Calculated properties

Formula & Symmetry & Functional & Result \\
\hline
Ba2YWO6 & R-3m & r2SCAN+U & basal-plane hole effective mass 3.6 m_0; hole mass parallel to the c-axis 2.6 m_0 \\
Sn2TeSe & Pmc21 & r2SCAN+rVV10 & mh* (∥ a) 0.15 m_0; effective hole mass parallel to b 0.62 m_0; hole mass parallel to the c-axis 1.0 m_0 \\
low-temperature clinopyroxene LiVSi2O6 & - & r2SCAN+U & hole mass parallel to the c-axis 7.5 m_0 \\
Cs(O2)4 & Immm & r2SCAN+rVV10 & hole mass parallel to the c-axis 12 m_0; effective hole mass parallel to b 12 m_0; mh* (∥ a) 15 m_0 \\
Ba4CaF10 & I4/m & r2SCAN & basal-plane hole effective mass 19 m_0; hole mass parallel to the c-axis 5.8 m_0 \\
Rb3AgNp2O9 & P-3m1 & r2SCAN & basal-plane hole effective mass 5.0 m_0; hole mass parallel to the c-axis 2.8 m_0 \\
CoPaO4 & P4/nbm & r2SCAN+U & basal-plane hole effective mass 3.2 m_0; hole mass parallel to the c-axis 3.4 m_0 \\
CdSbS2Br & C2/m & r2SCAN & effective hole mass parallel to b 0.80 m_0; effective mass of holes at 2° to the bc-plane normal 1.4 m_0; mh at 2° to [001] 7.3 m_0 \\
KGd(SeO4)2 & P-3m1 & r2SCAN & basal-plane hole effective mass 8.9 m_0; hole mass parallel to the c-axis 7.8 m_0 \\
CaMg3GeN4 & Cm & r2SCAN & effective hole mass parallel to b 0.46 m_0; mh at 2° to [100] 3.8 m_0 \\
C13H9N3O2 & P21 & r2SCAN+rVV10 & hole effective mass at 4° from the c* axis 1.5 m_0; effective hole mass parallel to b 1.9 m_0; mh at 4° to [100] 4.0 m_0 \\
CsAgNiCl6 & P312 & r2SCAN+U+rVV10 & basal-plane hole effective mass 4.3 m_0 \\
Li3Co4O8 & R-3m & r2SCAN+U & basal-plane hole effective mass 4.7 m_0; hole mass parallel to the c-axis 4.5 m_0 \\
Cs3KBr4 & Cmmm & r2SCAN+rVV10 & effective hole mass parallel to b 2.3 m_0; mh* (∥ a) 2.9 m_0; hole mass parallel to the c-axis 3.0 m_0 \\
RuBi4I2 & I4/m & r2SCAN+rVV10 & hole mass parallel to the c-axis 1.2 m_0 \\
CsZnBr3 & C2/m & r2SCAN+rVV10 & hole effective mass along a direction 5° from [10−1] 0.81 m_0; effective hole mass parallel to b 2.3 m_0; hole effective mass at 31° from the c* axis 6.9 m_0 \\
La5Nb2O12 & C2/m & r2SCAN & effective hole mass parallel to b 10 m_0 \\
(C8H14N2)Br2 & P-1 & r2SCAN+rVV10 & mh at 6° to [100] 2.8 m_0; hole effective mass along a direction 22° from [011] 6.7 m_0; hole effective mass along a direction 10° from [01−1] 10 m_0 \\
Mn5SnO8 & P1 & r2SCAN+U & mh* (∥ a) 1.2 m_0; hole effective mass mh* at 17° from the b* axis 19 m_0 \\
AcRuO4Cl & C2/m & r2SCAN & effective hole mass parallel to b 4.1 m_0; hole mass parallel to the c-axis 7.5 m_0 \\
Na2Y3(TeO3)4Cl3 & C2/c & r2SCAN & effective hole mass parallel to b 1.8 m_0; mh at 12° to [100] 3.7 m_0; hole effective mass at 12° from the c* axis 17 m_0 \\
Rb2OsBr6 & I4/mmm & r2SCAN+rVV10 & basal-plane hole effective mass 1.4 m_0 \\
K3Bi2ScS6 & C2/m & r2SCAN+rVV10 & effective hole mass parallel to b 0.51 m_0; mh* (∥ a) 0.56 m_0 \\
Cs2PaSe3 & Cmcm & r2SCAN+rVV10 & hole mass parallel to the c-axis 11 m_0 \\
Li2SrThSe4 & P2/m & r2SCAN+rVV10 & hole effective mass along a direction 17° from [101] 0.48 m_0; effective hole mass parallel to b 2.4 m_0; hole effective mass along a direction 13° from [10−1] 3.0 m_0 \\
C14H11ClF3N & P-1 & r2SCAN+rVV10 & hole effective mass mh* at 10° from the b* axis 6.6 m_0; mh at 10° to [100] 22 m_0 \\
PtGaS & P21 & r2SCAN & mh* (∥ a) 0.17 m_0; effective hole mass parallel to b 0.56 m_0; out-of-plane hole effective mass (⊥ ab) 1.1 m_0 \\
NpF5 & C2/c & r2SCAN+rVV10 & hole mass parallel to the c-axis 5.3 m_0; effective hole mass parallel to b 43 m_0 \\
Na2ZrGeO5 & P21/c & r2SCAN & effective hole mass parallel to b 0.58 m_0 \\
Sr8As3PBr4 & R-3m & r2SCAN+rVV10 & basal-plane hole effective mass 2.3 m_0; hole mass parallel to the c-axis 4.8 m_0 \\
Zn2CrTa2O8 & P-1 & r2SCAN+U & hole effective mass mh* at 26° from the b* axis 30 m_0 \\
CsNdO2 & P63/mmc & r2SCAN & basal-plane hole effective mass 3.8 m_0; hole mass parallel to the c-axis 2.2 m_0 \\